Simulation summary

Formula; Symmetry; System; Functional; Remark; Phonon-scattering resonance frequency f_res [THz]
3C-SiC; F-43m; Cd on C's site, charge +4; r²SCAN + T-matrix; "not checked against measurements; the defect's scattering is probably a little low; a weak resonance can come from the cell's size"; 1.7